Formula  System  Method  Remark  Result
clean W(110)  reaction [C2H6N]* + Hf(NEtMe)4 → NEtMe* + [C2H6N]Hf(NEtMe)3 (Hf(NEtMe)4 = tetrakis(ethylmethylamido)hafnium) at a full inhibitor layer of bis(dimethylamino)dimethylsilane (bound by SiMe2(NMe2)2 → SiC4H12N* + C2H6N*; 1.3 per nm²), lateral cell area 1.48 nm², under 10 Pa of gas  transition-state theory on optB88-vdW//r2SCAN+rVV10  not checked against measurements; from a constrained structure, not a true saddle; the final products' energy is unknown; with estimated vibrations  log10 of the net rate per site in s⁻¹, ignoring competing reactions (150 °C) -36.3; log10 of the net rate per site in s⁻¹, ignoring competing reactions (250 °C) -30.8; log10 of the net rate per site in s⁻¹, ignoring competing reactions (350 °C) -27.0
low-density amorphous structure of InGaZnO4 at 5.24 grams per cubic centimetre  In atom (bonded to 5 O; 3.67 Å from the defect) at interstitial H (charge +1; as a hydroxyl; nearest metals Zn at 2.4 Å, In at 2.5 Å, In at 2.7 Å, In at 2.7 Å and Zn at 3.6 Å)  LAK on r2SCAN geometries  such values missed their lab check, which had only other elements; a learned potential made the glass  quadrupole coupling C_Q of ¹¹⁵In 302 MHz